compound	symmetry	system	functional	result
K$_{2}$SrCu	P$\bar{3}$m1, #164	temperature: 300	self-consistent phonons (a learned potential corrected by PBEsol, on DFT's structure as the potential relaxed it when warm)	lowest static phonon frequency in the superlattice at 300 K (SCPH, PBEsol-corrected potential) 3 cm-1; static SCPH frequency of the lowest cell-doubling mode at 300 K with a PBEsol-corrected potential 3 cm-1; static SCPH frequency of the lowest Γ-point optical mode at 300 K with a PBEsol-corrected potential 10 cm-1; 300 K anharmonicity metric σ including thermal and zero-point fluctuations (SCPH, machine-learned force field corrected to PBEsol) 0.31; average atomic volume at 300 K calculated within SCPH on a PBEsol-corrected potential 49.19 Å^3/atom; F$_{vib}$(300 K) from SCPH with a PBEsol-corrected MLIP -80.4 meV atom⁻¹
CaAgI$_{3}$	R$\bar{3}$c, #167	temperature: 300	self-consistent phonons (a learned potential corrected by PBEsol, on DFT's structure as the potential relaxed it when warm)	lowest static phonon frequency in the superlattice at 300 K (SCPH, PBEsol-corrected potential) -8 cm-1; static SCPH frequency of the lowest cell-doubling mode at 300 K with a PBEsol-corrected potential -4 cm-1; static SCPH frequency of the lowest Γ-point optical mode at 300 K with a PBEsol-corrected potential -8 cm-1; degree of anharmonicity σ at 300 K from SCPH, as relaxed with a machine-learning potential corrected to PBEsol 0.48; average atomic volume at 300 K calculated within SCPH on a PBEsol-corrected potential 37.35 Å^3/atom; F$_{vib}$(300 K) from SCPH with a PBEsol-corrected MLIP -92.2 meV atom⁻¹
IrPS	Pmn2$_{1}$, #31	temperature: 300	self-consistent phonons (a learned potential corrected by PBEsol, on DFT's structure as the potential relaxed it when warm)	lowest static phonon frequency in the superlattice at 300 K (SCPH, PBEsol-corrected potential) 68 cm-1; static SCPH frequency of the lowest cell-doubling mode at 300 K with a PBEsol-corrected potential 86 cm-1; static SCPH frequency of the lowest Γ-point optical mode at 300 K with a PBEsol-corrected potential 129 cm-1; SCPH anharmonicity parameter σ at 300 K with a PBEsol-corrected interatomic potential 0.13; average atomic volume at 300 K calculated within SCPH on a PBEsol-corrected potential 15.47 Å^3/atom; F$_{vib}$(300 K) from SCPH with a PBEsol-corrected MLIP 28.3 meV atom⁻¹